Calculated properties

Task: estimate the ωB97M-V//ωB97X-D3(BJ) result for the gas-phase dissociative electron attachment e⁻ + Co(acac)(C4H6) → Co(C4H6) + acac⁻ (acac: acetylacetonato, ligand: butadiene) (remark: not checked against measurements; spin-contaminated; a ground state's spin is unsure).
Answer: 0 K thermochemical limit for the reaction 1.73 eV

Q: What does PBE0-D3(BJ)//ωB97X-D3(BJ) give for the gas-phase dissociative electron attachment e⁻ + LaH(NEtMe)2 → LaH(NEtMe) + NEtMe⁻ (remark: not checked against measurements)?
A: The 0 K thermochemical limit for the reaction is 2.91 eV.

Q: What does B2GP-PLYP-D3(BJ)//ωB97X-D3(BJ) give for the gas-phase dissociative ionization e⁻ + SbCl3(NHMe2) → SbCl3 + HNMe2⁺ + 2 e⁻ (remark: not checked against measurements)?
A: The 0 K thermochemical limit for the reaction is 8.82 eV.

Task: estimate the B2GP-PLYP-D3(BJ)//ωB97X-D3(BJ) result for the gas-phase dissociative ionization e⁻ + BH(tBu)2 → B(tBu)2⁺ + H + 2 e⁻ (remark: not checked against measurements).
Answer: 0 K thermochemical limit for the reaction 9.74 eV

Task: estimate the B2GP-PLYP-D3(BJ)//ωB97X-D3(BJ) result for the gas-phase dissociative electron attachment e⁻ + TeMe(NiPr2) → Te(NiPr2) + CH3⁻ (remark: not checked against measurements).
Answer: 0 K thermochemical limit for the reaction 1.99 eV

Task: estimate the B2GP-PLYP-D3(BJ)//ωB97X-D3(BJ) result for the gas-phase dissociative ionization e⁻ + LaCp2H → LaCp2 + H⁺ + 2 e⁻ (remark: not checked against measurements).
Answer: 0 K thermochemical limit for the reaction 16.40 eV

Task: estimate the CCSD(T)//ωB97X-D3(BJ) result for the gas-phase dissociative electron attachment e⁻ + SbMe2Ph → SbMe2 + Ph⁻ (remark: not checked against measurements).
Answer: 0 K thermochemical limit for the reaction 1.89 eV

Q: What does B2GP-PLYP-D3(BJ)//ωB97X-D3(BJ) give for the gas-phase dissociative ionization e⁻ + TiH(iPr)3 → Ti(iPr)3⁺ (rearranged) + H + 2 e⁻ (remark: not checked against measurements)?
A: The 0 K thermochemical limit for the reaction is 7.94 eV.